Calculated properties

Mn₆CN₂ (space group P-31m), Cl_N defect, 1 in 6 / DFT-LDA (remark: doubtful: it includes the strain energy of another functional's geometry) / substitution energy 6.5 eV
CdSn₃Te₄ (space group P4/mmm), Cu_Sn defect (site 1 of 2), 1 in 12 / r2SCAN meta-GGA (remark: doubtful: the cells may differ in a second way, such as a distortion that only some of them made, so their differences needn't come from the stated change) / substitution energy 0.7 eV
L12 MnNi3 (space group Pm-3m), Cd substituting for Mn, 1 in 8 / r2SCAN meta-GGA / substitution energy 1.6 eV
TaWSSe₃ (space group Cm), Sb_Se defect (site 1 of 6), 1 in 12 / rev-vdW-DF2 (remark: doubtful: it includes the strain energy of another functional's geometry) / substitution energy 1.9 eV
Ag₂In₂GeSe₆ (space group Cc), vanadium replacing Ge, 1 in 4 / PET-OMat-S (machine-learned potential) / substitution energy -0.5 eV
Ba₂Ag (space group P31m), Cd_Ag defect (site 1 of 2), 1 in 9 / r2SCAN+SOC (remark: doubtful: it includes the strain energy of another functional's geometry) / substitution energy -0.3 eV
Ba4Au2AsP (space group P2/m), Te substituting for P, 1 in 4 / r2SCAN meta-GGA / substitution energy -1.3 eV
chalcopyrite AgInSe2 (space group I-42d), Si substituting for Ag, 1 in 10 / HSE06 hybrid DFT (remark: doubtful: it includes the strain energy of another functional's geometry) / substitution energy 3.1 eV